Calculated properties

With rev-vdW-DF2, we obtain for CH$_3$OH on I/Mo(110) at an I precoverage of 5.3 atoms/nm² (1.12 nm² surface supercell) (remark: the layer rearranges into a higher form than its reference, and a lower one may exist) a shortest adsorbate-to-substrate O–Mo bond distance of 2.24 Å, a longest C–H bond in the adsorbed species of 1.10 Å, a d_C–O of the adsorbed species of 1.44 Å and a d_O–H of the adsorbed species of 0.98 Å.